Ag4CuMg3 (C222, no. 21); EAM (force field) (remark: doubtful: it relaxed to a cell whose proportions differ from the given one's by over 8%); shear sound speed (polycrystalline): 1.749 km/s; θ_D from elastic constants: 223.6 K
BN (Cmc21), under +1% of biaxial strain in the (11-20) plane; PBEsol; calculated largest E_g near the Fermi energy: 4.919 eV; calculated gap between the highest occupied and lowest unoccupied levels: 4.919 eV [lab value: unstrained BN (phase not stated): band gap = 6.4 eV (300 K, indirect)]
NiMnSeTe (11-20) (P3m1, no. 156), 5.8 Å slab; PBE; average nearest-neighbor distance: 2.435 Å; z_max − z_min of the slab's atomic positions: 5.021 Å; separation of the closest pair of atoms: 2.343 Å
LaCo2Ge2 (I4/mmm), (100) surface, 6.0 Å film; PBEsol; work function: 3.9 eV
B1 hafnium nitride (001), 4.5 Å slab; LDA; work function: 3.3 eV [lab value: HfN (Fm-3m): work function = 3.7 eV]
B3 zinc oxide, aluminum-on-zinc substitution, 1 in every 16 substituted; PBEsol; calculated largest E_g near the Fermi energy: 0.644 eV; calculated gap between the highest occupied and lowest unoccupied levels: 0.000 eV [lab value: undoped ZnO (zinc blende, F-43m): band gap = 3.27 eV]
K2ClBr (R-3m, no. 166), neutral bromine vacancy, 28-atom host supercell; PBEsol; total spin magnetic moment of the cell: 1.003 Bohr magnetons; largest atomic spin magnetic moment: 0.009 Bohr magnetons
FeS (iron(II) sulfide) (P4/nmm, no. 129); rev-vdW-DF2; electronic DOS in a window of about ±0.4 eV centered on the Fermi energy: 0.598 states/eV per atom
TlGaSe2 (P-6m2), neutral Tl-on-Ga antisite, 32-atom cell, from the pure elements; PET-OMAD-S+D3(BJ) (machine-learned potential); E_form: 0.7 eV
Pd (Fm-3m), (111) surface, 13.7 Å film; MS2 (remark: doubtful: it includes the strain energy of another functional's geometry); surface energy: 1.7 J m⁻² [lab value: Pd (fcc, Fm-3m): mean surface energy = 2.1 J/m²]
PdNi (C2/m); EAM (force field); lowest optical-branch frequency at the BZ center (negative for an imaginary mode): 85.80 cm⁻¹
CoAgLaGe2 (I-4m2, no. 119); PBEsol; volume: 18 Å³ per atom
Al4Ni3 (001) (C2/m, no. 12), 9.1 Å slab; LDA (remark: doubtful: it includes the strain energy of another functional's geometry); surface energy: 1.9 J m⁻²
SnZnMg3SiO8 (R3m, no. 160); PBEsol; shear sound speed (polycrystalline): 3.888 km/s; θ_D from elastic constants: 591.4 K
PbCdSSe (R3m), In substituting for Pb, 1 in 7; r2SCAN (remark: doubtful); substitutional energy: 0.7 eV
wurtzite aluminum phosphide (P63mc, no. 186); LDA; E_f: -0.6 eV per atom [lab value: AlP (F-43m): formation enthalpy = -166.5 kJ/mol (single crystal, 298 K)]
InGaAlAs3 (Imm2), (100) surface, 8.2 Å film; r2SCAN (remark: doubtful: it includes the strain energy of another functional's geometry); surface energy: 0.7 J m⁻²
Au3Be4Cd (R3, no. 146), zinc-on-beryllium substitution (13-fold site), 6.25% Zn doping; PBE+D3(BJ); electronic DOS in a window of about ±0.4 eV centered on the Fermi energy: 0.192 states/eV per atom
In4Ga4As4BiSb3 (R3m); PET-OMat-S (machine-learned potential); bulk modulus B_0: 44 GPa
SnGeTe2 (110) (P4/mmm, no. 123), 9.1 Å slab; PBEsol; surface energy: 0.3 J m⁻²
CdAg2Li (110) (Fm-3m, no. 225), 4.6 Å slab; PBE; work function: 3.8 eV
alumotantite (aluminum tantalate); PBE; calculated E_gap: 3.3 eV
Rh2YSi2 (I4/mmm, no. 139), platinum-on-rhodium substitution, 1 in every 10 substituted; MACE-MPA-0 (machine-learned potential); substitutional energy: 0.2 eV
BIBO (bismuth triborate), tin-on-boron substitution (3-fold site), 1 in every 12 substituted; SevenNet-0 (machine-learned potential); substitutional energy: 3.9 eV
ZrHfCo4Si4 (010) (C2/m, no. 12), 5.5 Å slab; PBEsol; electronic DOS in a window of about ±0.2 eV centered on the Fermi energy: 1.015 states/eV per atom
LiYSi (P-62m, no. 189); optB88-vdW (remark: doubtful); electronic DOS in a window of about ±0.2 eV centered on the Fermi energy: 0.088 states/eV per atom
Pt2Mo-type Ni2V (Immm, no. 71); PBEsol; E_f: -0.3 eV per atom
HfZrO4 (HZO) (Pmmn, no. 59), (010)-oriented surface, 3.6 Å slab; MACE-MPA-0 (machine-learned potential); surface energy: 0.8 J m⁻²
ZnMg2O3 (P-3m1, no. 164); HSE06; calculated E_gap: 4.9 eV
HfW3Al2C2 (P3m1); LDA; lattice constant a: 3.040 Å; cell length c: 13.52 Å
AgLiF4 (001) (P21/c, no. 14), 8.1 Å slab; rev-vdW-DF2; conduction band minimum below the vacuum level: 8.2 eV
Al12AgCuAu2La4 (I4mm, no. 107); PBEsol; volume: 20 Å³ per atom